Crystal & Space group & System & Functional & Result \\
\hline
Ca₂SnPbAsP & P4mm & - & r²SCAN & DOS near E_F (about ±0.2 eV) 0.225 states/eV per atom \\
Sc₆Te₂S & C2/m & - & r²SCAN & DOS near E_F (about ±0.2 eV) 0.705 states/eV per atom \\
La₂Pd₂Ag & Cmmm & -2% (001) biaxial strain & r2SCAN-L & DOS near E_F (about ±0.2 eV) 0.716 states/eV per atom \\
Zr₄PdSi₄ & C2/m & - & OFR2 & DOS near E_F (about ±0.2 eV) 0.547 states/eV per atom \\
Li₃Ge & Fm3̄m & - & WC & DOS near E_F (about ±0.2 eV) 0.336 states/eV per atom; mean carrier speed at the Fermi energy 7.512 10⁵ m/s \\
Hf4BP3 & Pm-3m & at 3 GPa & LDA (VWN) & DOS near E_F (about ±0.2 eV) 0.363 states/eV per atom \\
In2SnN & P63/mmc & - & LDA & DOS near E_F (about ±0.2 eV) 0.449 states/eV per atom \\
Al₂GaSb₂As & I4mm & - & PBEsol & DOS near E_F (about ±0.2 eV) 0.497 states/eV per atom \\